Computed values

At the WC level, I_S (site 1 of 2) in Y4CS3 in I4/mmm (1 in 12) shows a DOS within ~0.4 eV of E_F of 0.326 states/eV per atom.